{"formula": "underdense amorphous InGaZnO4 of density 5.24 g/cm³", "case": "O atom (neighbours Zn at 1.90 Å (which has 3 O), Ga at 1.96 Å (5 O), In at 2.23 Å (5 O), In at 2.49 Å (5 O); 3.26 Å from the defect) at an O vacancy (charge +2; the missing O was bonded to 1 Ga and 2 Zn; nearest metals Zn at 2.1 Å, Zn at 3.1 Å, Zn at 3.3 Å, Zn at 3.4 Å and In at 3.4 Å), 1 eV broadening, energies calibrated against the measured ZnO peak", "xc": "LAK with a full core hole on r2SCAN geometries", "remark": "such values missed their lab check; a learned potential made the glass; includes a lasting rearrangement of the glass", "oxygen K-edge XAS onset (0.25 Mb cross-section threshold) [eV]": 531.22, "centroid energy of the O K-edge absorption spectrum between 528 and 548 eV [eV]": 538.46, "O K-edge XANES peak energy (peak 1 of 2) [eV]": 534.1, "energy of the 2nd of 2 peaks in the O K-edge XANES [eV]": 538.8}